Compound	Case	Theory	Remark	lg(k/s⁻¹) for passage over the barrier from the adsorbed state at 100 °C	lg(k/s⁻¹) for passage over the barrier from the adsorbed state at 200 °C	lg(k/s⁻¹) for passage over the barrier from the adsorbed state at 300 °C	lg(k/s⁻¹) for passage over the barrier from the adsorbed state at 400 °C
(101) face of α-cristobalite (SiO<sub>2</sub>) bearing 4.9 single silanols (≡Si–OH) per square nanometre	reaction O-H* + SiH3(NEt2) → O-SiH3* + HNEt2 (first ligand exchange), lateral cell size 1.63 nm²	transition-state theory on HSE06-D3(BJ)//r²SCAN+rVV10	r2SCAN+rVV10 missed its lab check on barriers	6.8	7.8	8.5	9.0